crystal; symmetry; theory; remark; result
lead zirconate titanate 50/50 (Pb2ZrTiO6); I4mm, #107; HSE06; -; "calculated minimum vertical gap between the valence and conduction bands 3.87 eV; calculated electronic band gap Eg with SOC included 3.12 eV"
FeGeS2; Pbcm, #57; r2SCAN+rVV10; the magnetic order is undecided; total magnetic moment per atom 0.0 μ_B/atom
dimolybdenum trioxide (Mo2O3); R-3c, #167; r2SCAN+U; -; atomic volume 12 Å³/atom
AlCoCr4B4; Pmm2, #25; r2SCAN; the magnetic order is undecided; "maximum on-site magnetic moment 1.38 μ_B; saturation magnetic polarisation Js 0.28 T; absolute DOS spin polarization at EF 12 %; energetic preference for ferromagnetism over the lowest-lying alternative ordering 3 meV per magnetic atom"